Simulation summary

HSE06-D3(BJ)//r2SCAN+rVV10 predicts that the reaction SiH2Cl2(g) → SiH2Cl* + Cl* (dissociative adsorption) at two top atoms that surface each other across a trough (bare Si and bare Si) on H-covered Si(110) surface, apart from the reacting sites (1.25 nm² cell) (remark: r2SCAN+rVV10 missed its lab check on barriers; a lower path may exist) has an activation barrier (from the adsorbed state) of 0.35 eV, a transition-state energy (relative to the separated reactants) of -0.09 eV, a reverse barrier of 2.46 eV and an overall barrier (largest rise from any state to a later one) of 0.35 eV.
HSE06-D3(BJ)//r2SCAN+rVV10 predicts that the reaction Hhfac → hfac* + H* (by O-H scission, opening one of the surface's Si-O bonds; Hhfac = hexafluoroacetylacetone (enol)) on methylated amorphous SiO2 (a model of SiOCH), with 2.8 Si-CH3 and 1.4 OH per nm² (1.45 nm² cell) (remark: r2SCAN+rVV10 missed its lab check on barriers; one patch of a glass that a learned potential made; the slab may have a lower form) has an activation barrier (from the adsorbed state) of 1.92 eV and a transition-state energy (relative to the separated reactants) of 1.13 eV.
r2SCAN+rVV10 gives the reaction Si-H* + Zr(NMe2)4 → Si-Zr(NMe2)3* + HNMe2 (ligand exchange on a hydrogen-ended surface) on H/Si₀.₅Ge₀.₅(100)-(2×1) with 1 H on every dimer atom (1.22 nm² cell) (remark: not checked against measurements; a lower path may exist; one random arrangement of the alloy) an activation barrier (from the adsorbed state) of 0.49 eV, a transition-state energy (relative to the separated reactants) of -0.20 eV, a reverse barrier (from the adsorbed products) of 0.42 eV and an overall barrier (largest rise from any state to a later one, desorption included) of 0.49 eV.
rev-vdW-DF2//r2SCAN+rVV10 predicts that the reaction MoOCl3* + H2 → MoHOCl2* + HCl on amorphous Al2O3 with 7.2 OH per nm², carrying the product of O-H* + MoOCl4 → O-MoOCl3* + HCl (1.11 nm² cell) (remark: not checked against measurements; one patch of a glass that a learned potential made; the slab has a lower form) has an activation barrier (from the adsorbed state) of 0.99 eV, a transition-state energy (relative to the separated reactants) of 0.89 eV, a reaction energy (from the separated reactants to the adsorbed products) of 0.64 eV, a reaction energy (from the separated reactants to the separated products) of 0.99 eV and a desorption energy of the gaseous product of 0.35 eV.
RPBE//r2SCAN+rVV10 predicts that the reaction N-AlMe(OiPr)* + NH3 → N-Al(NH2)(OiPr)* + CH4 (co-reactant's ligand exchange; following N-H* + AlMe2(OiPr) → N-AlMe(OiPr)* + CH4; the grafted Al is bonded to one N and two NH2 of the surface) on β-Si3N4(0001) with 6.0 NH2 and 6.0 NH per nm² (1.50 nm² cell) (remark: r2SCAN+rVV10 missed its lab check on barriers; a lower path may exist) has an activation barrier (from the adsorbed state) of 0.82 eV, a transition-state energy (relative to the separated reactants) of 0.76 eV, a reverse barrier (from an intermediate) of 1.69 eV and an overall barrier (largest rise from any state to a later one, desorption included) of 1.22 eV.